Calculated properties

We ran r²SCAN on the (110) surface of CuS (F-43m) and found that its work function Φ is 6.1 eV. When a cubic LuYHg2(110) slab (No. 225) is calculated with r²SCAN, the work function Φ is 3.7 eV.